Computed values

1. a-InGaZnO4 at a low density of 5.53 g/cm³, O atom (bonded to 2 In and 2 Zn; 2.70 Å from the defect) at an O vacancy holding one H (charge -1; as H on metal; the missing O was bonded to 2 In, 1 Ga and 1 Zn; nearest metals Zn at 1.9 Å, Ga at 2.0 Å, In at 2.6 Å, In at 2.8 Å and Ga at 3.2 Å): r2SCAN (remark: not checked against measurements; a learned potential made the glass; metals trap two of the electrons, and in HSE06 such forms are almost never as stable as charge +1; without the cell's charged background, about 0.2 eV higher per unit of positive charge; with the core hole its sign may differ) initial-state O 1s binding-energy shift (relative to its element's mean in the defect-free film) 0.49 eV, initial-state O 1s binding-energy shift (relative to the same atom without the defect) 0.48 eV